TiNbO4 (I-4m2), under uniaxial strain of +2% in the [001] direction | HSE06 | atomic volume: 12.6 Å^3/atom
SnSi2Ge3 (P3m1), (0001) plane strained biaxially by -1.5%, remaining dimensions unchanged | HSE06 (remark: doubtful) | theoretical E_g^dir: 0.399 eV
HfFe4Pd (F-43m) | r2SCAN+SOC | density of states N(E) averaged over approximately E_F ± 0.2 eV: 0.726 states/eV per atom | largest atomic spin magnetic moment: 2.575 μ_B | largest orbital moment magnitude on any atom: 0.048 μ_B
Cu2HgSnSe2STe (Cm) | vdW-DF3-opt1 | density of states N(E) averaged over approximately E_F ± 0.4 eV: 0.170 states/eV per atom
In3Al2GaN6 (C2/m) | r2SCAN | atomic volume: 10.6 Å^3/atom
MnRh2Al3 (P4/mmm), +0.75% biaxial strain in the (001) plane | PBEsol+SOC | total magnetic moment per atom: 0.36 μ_B/atom
Hf3Pt2 (C2/m) | HSE06 (remark: doubtful: this method may have relaxed the cell to another structure than the given one) | atomic volume: 21.2 Å^3/atom
cubic strontium fluoride, initial structure: fluorite | PBEsol | lattice thermal conductivity (κ_xx + κ_yy + κ_zz)/3 at 300 K: 8.030 W/(m K) | Tr(κ_L)/3 at 300 K with zero isotopic mass variance: 8.041 W/(m K); vs expt.: thermal conductivity = 8.5 W/(m K) (single crystal)
Pd2AgZn (P-1) | SG4 | density of states N(E) averaged over approximately E_F ± 0.4 eV: 0.453 states/eV per atom
Al4P3As (P-4m2), under uniaxial strain of +1.6% in the [100] direction | MN12-SX | theoretical E_g^dir: 2.165 eV
W10CuAg (Immm) | EAM (force field) | atomic volume: 16.0 Å^3/atom
LaTaO4 (lanthanum tantalate) (P4/nbm) | HSE06 | formation energy: -3.33 eV per atom
Zr3TiSe2Te6 (P2/m), -1% biaxial strain in the (001) plane | rVV10 | atomic volume: 29.0 Å^3/atom
ErSBr (Pmmn) | r2SCAN+D3(BJ) | directional harmonic mean hole mass ⟨1/m_h*⟩⁻¹: 0.680 mₑ | largest atomic spin magnetic moment: 2.880 μ_B
FrYSe2 (R-3m), under uniaxial strain of -0.8% in the [11-20] direction | HSE06 | average transverse strain: 0.194 %
In5Ga2P3As4 (R3m) | r2SCAN (remark: doubtful: the gap is so narrow that the bands may be inverted) | directional harmonic mean hole mass ⟨1/m_h*⟩⁻¹: 0.112 mₑ